DFT results

## K<sub>3</sub>Cm(AsO<sub>4</sub>)<sub>2</sub> (P2<sub>1</sub>/m)
r²SCAN results
electron DOS mass m<sub>de</sub>: 0.48 m_0
N<sub>c</sub> at 300 K: 8.4e+18 cm^-3
gap to the next-higher conduction band in the same spin channel: 0.30 eV
m<sub>h</sub>*: 9.5 m_0
hole density-of-states effective mass: 13 m_0
effective density of states in the valence band at 300 K: 1.2e+21 cm^-3